Computed values

- trigonal Hf2CN4 (P-3m1): SevenNet-0 (machine-learned potential) C44 12.66 GPa, isotropic Poisson ratio (VRH) 0.406, polycrystalline longitudinal sound velocity 4.968 km/s, transverse wave speed cT in a polycrystalline solid 1.974 km/s, θD^el 288.7 K